Crystal; Case; Method; Remark; Thermodynamic charge-state transition energy (+3/+1) from the valence band top of In0.5Ga0.5As [eV]; Thermodynamic charge-state transition energy (+2/+1) from the valence band top of In0.5Ga0.5As [eV]; Thermodynamic charge-state transition energy (+1/0) from the valence band top of In0.5Ga0.5As [eV]; Thermodynamic charge-state transition energy (+1/-1) from the valence band top of In0.5Ga0.5As [eV]; Thermodynamic charge-state transition energy (0/-1) from the valence band top of In0.5Ga0.5As [eV]; Thermodynamic charge-state transition energy (-1/-2) from the valence band top of In0.5Ga0.5As [eV]
As vacancy near the interface of Al2O3 on cation-terminated In0.5Ga0.5As(001); 4.9 Å from interface 1 into the In0.5Ga0.5As, whose upper (001) face is cation-terminated and abuts Al2O3; r2SCAN meta-GGA; "one site in one model; one charge is only metastable; includes a wider rearrangement of the stack; the same calculation in HSE06 missed its lab check"; -0.48; -0.72; 0.55; 0.50; 0.46; 0.88